Simulation summary

CaZn₅As₄ [P-3m1] / PET-MAD-S 1.6 (machine-learned potential) / ΔE_f: -0.45 eV/atom
ScInAu₂O₆ [P2/m] / evGW0@r2SCAN / calculated E_g^dir: 2.586 eV
LiTiRhSi [F-43m] / GGA-PBEsol / bulk modulus B_0: 167 GPa
Cs₂LiAuF₆ [I4/mmm], shear strain of +6.75% between the [110] and [001] directions / r2SCAN+D3(BJ) (remark: without LO-TO splitting) / ω_max(Γ): 592 cm⁻¹
PdSi₂ [Fm-3m] / PET-OMAD-S (machine-learned potential) / isotropic shear modulus μ (Hill approximation): 5.50 GPa / VRH Young's modulus: 16.29 GPa / elastic modulus C11: 146.9 GPa / elastic modulus C12: 128.1 GPa / elastic modulus C44: 3.78 GPa / Poisson's ratio (Voigt–Reuss–Hill average): 0.480
Sr₂CuAuO₄ [P4/mmm] / optB86b-vdW / net spin moment: 0.00 Bohr magnetons per atom
ScInN2 [R-3m], -1.5% biaxial strain in the (0001) plane / GGA-PBEsol / calculated E_g^dir: 1.366 eV
AlBN₂ [P3m1], shear strain of +2.25% between the [11-20] and [1-100] directions / HSEsol / calculated band gap: 5.30 eV